Computed values

r²SCAN gives intermetallic Mg2Ag3Ga (space group Cmmm) a magnetic moment per atom of 0.00 Bohr magnetons per atom. r²SCAN predicts that Sc12Hg6B18O (space group P31m) (no spin) has a formation enthalpy of -0.81 eV/atom. r²SCAN+U gives Au1 In1 Mn2 O12 Te2 (space group P-1) an atomic volume of 12.6 Å^3/atom. r²SCAN gives the scandium palladium silicide ScPdSi (space group Pnma) a mass per unit volume of 6.01 g/cc, a decomposition energy ΔEd (compound minus competing phases) of -24 meV per atom, a cohesive energy per atom of 5.27 eV/atom and a DOS at EF of 0.49 per eV per atom.